## ordered Si0.5Sn0.5 (P-6m2, No. 187)
GGA-PBEsol results
Voigt–Reuss–Hill shear modulus: 36.74 GPa
polycrystalline Young's modulus (Hill): 91.93 GPa
stiffness matrix element C11: 118.2 GPa
stiffness matrix element C12: 37.93 GPa
stiffness matrix element C13: 25.83 GPa
stiffness matrix element C33: 138.4 GPa

## AsIn3PSb (P3m1, No. 156)
SevenNet-l3i5 (machine-learned potential) results
Voigt–Reuss–Hill shear modulus: 19.88 GPa
polycrystalline Young's modulus (Hill): 51.55 GPa
stiffness matrix element C11: 69.61 GPa
stiffness matrix element C12: 29.03 GPa
stiffness matrix element C13: 25.76 GPa
stiffness matrix element C33: 80.67 GPa

## AlCoPt2 (R3m, No. 160)
EAM (force field) results
Voigt–Reuss–Hill shear modulus: 60.64 GPa
polycrystalline Young's modulus (Hill): 165.2 GPa
stiffness matrix element C11: 307.6 GPa
stiffness matrix element C12: 171.3 GPa
stiffness matrix element C13: 143.7 GPa
stiffness matrix element C33: 270.7 GPa

## SnSi5C6 (R3)
MACE-MPA-0 (machine-learned potential) results
Voigt–Reuss–Hill shear modulus: 133.5 GPa
polycrystalline Young's modulus (Hill): 324.9 GPa
stiffness matrix element C11: 394.3 GPa
stiffness matrix element C12: 111.2 GPa
stiffness matrix element C13: 68.50 GPa
stiffness matrix element C33: 434.5 GPa

## wurtzite Si0.5Ge0.5 (P63mc, No. 186)
r²SCAN results
Voigt–Reuss–Hill shear modulus: 63.28 GPa
polycrystalline Young's modulus (Hill): 152.5 GPa
structural energy difference relative to the P-6m2 form: 12.87 meV/atom
Poisson's ratio (Hill): 0.205
Vickers hardness H_V from an empirical formula: 9.555 GPa

## CsI2NaO8 (R-3m, No. 166)
SevenNet-l3i5+D3(BJ) (machine-learned potential) results
Voigt–Reuss–Hill shear modulus: 6.79 GPa
polycrystalline Young's modulus (Hill): 17.72 GPa
stiffness matrix element C11: 28.48 GPa
stiffness matrix element C12: 8.52 GPa
stiffness matrix element C13: 5.03 GPa
stiffness matrix element C33: 42.90 GPa

## Tl2Y2S3O (Pm)
MACE-MPA-0 (machine-learned potential) results
Voigt–Reuss–Hill shear modulus: 16.45 GPa
polycrystalline Young's modulus (Hill): 41.88 GPa
Poisson's ratio (Hill): 0.273
longitudinal sound velocity v_l (polycrystalline): 3.019 km s⁻¹
transverse elastic wave velocity in the polycrystal: 1.688 km s⁻¹
Debye characteristic temperature from elastic data: 191.0 K

## B4GaN4P (R3m, No. 160)
PET-OMat-S (machine-learned potential) results
Voigt–Reuss–Hill shear modulus: 177.4 GPa
polycrystalline Young's modulus (Hill): 426.1 GPa
stiffness matrix element C11: 419.9 GPa
stiffness matrix element C12: 136.8 GPa
stiffness matrix element C13: 89.75 GPa
stiffness matrix element C33: 696.0 GPa

## CdInPtZn (P4mm, No. 99)
MACE-MPA-0 (machine-learned potential) results
Voigt–Reuss–Hill shear modulus: 21.63 GPa
polycrystalline Young's modulus (Hill): 59.85 GPa
stiffness matrix element C11: 88.31 GPa
stiffness matrix element C12: 76.33 GPa
stiffness matrix element C13: 72.14 GPa
stiffness matrix element C33: 188.2 GPa

## Ni3PdSi4Ti4 (Pm, No. 6)
MACE-MPA-0 (machine-learned potential) results
Voigt–Reuss–Hill shear modulus: 84.47 GPa
polycrystalline Young's modulus (Hill): 215.8 GPa
Poisson's ratio (Hill): 0.277
longitudinal sound velocity v_l (polycrystalline): 6.796 km s⁻¹
transverse elastic wave velocity in the polycrystal: 3.774 km s⁻¹
Debye characteristic temperature from elastic data: 523.3 K

## AsIn4N3 (P-43m, No. 215)
r²SCAN results
Voigt–Reuss–Hill shear modulus: 41.20 GPa
polycrystalline Young's modulus (Hill): 109.6 GPa
stiffness matrix element C11: 142.0 GPa
stiffness matrix element C12: 90.37 GPa
stiffness matrix element C44: 56.38 GPa
Poisson's ratio (Hill): 0.330

## CaSrZr2O6 (Pmm2)
GGA-PBE results
Voigt–Reuss–Hill shear modulus: 47.07 GPa
polycrystalline Young's modulus (Hill): 124.5 GPa
Poisson's ratio (Hill): 0.322
longitudinal sound velocity v_l (polycrystalline): 6.233 km s⁻¹
transverse elastic wave velocity in the polycrystal: 3.191 km s⁻¹

## AgBiMg2O4 (Pmc21, No. 26)
MACE-MPA-0 (machine-learned potential) results
Voigt–Reuss–Hill shear modulus: 22.43 GPa
polycrystalline Young's modulus (Hill): 61.88 GPa
Poisson's ratio (Hill): 0.379
longitudinal sound velocity v_l (polycrystalline): 4.261 km s⁻¹
transverse elastic wave velocity in the polycrystal: 1.880 km s⁻¹
Debye characteristic temperature from elastic data: 261.9 K

## ordered In0.5Ga0.5Sb (P3m1, No. 156)
PET-OMat-S (machine-learned potential) results
Voigt–Reuss–Hill shear modulus: 21.03 GPa
polycrystalline Young's modulus (Hill): 53.52 GPa
stiffness matrix element C11: 68.45 GPa
stiffness matrix element C12: 27.99 GPa
stiffness matrix element C13: 19.26 GPa
stiffness matrix element C33: 83.29 GPa

## CGa2S (P3m1, No. 156)
PET-OMat-S (machine-learned potential) results
Voigt–Reuss–Hill shear modulus: 49.47 GPa
polycrystalline Young's modulus (Hill): 122.0 GPa
stiffness matrix element C11: 196.4 GPa
stiffness matrix element C12: 53.45 GPa
stiffness matrix element C13: 24.26 GPa
stiffness matrix element C33: 118.3 GPa

## CuPt-ordered In0.5Ga0.5As
MACE-MPA-0 (machine-learned potential) results
Voigt–Reuss–Hill shear modulus: 22.91 GPa
polycrystalline Young's modulus (Hill): 60.10 GPa
structural energy difference relative to the Cm form: 12.90 meV/atom
Poisson's ratio (Hill): 0.312
Vickers hardness H_V from an empirical formula: 3.459 GPa
longitudinal sound velocity v_l (polycrystalline): 4.023 km s⁻¹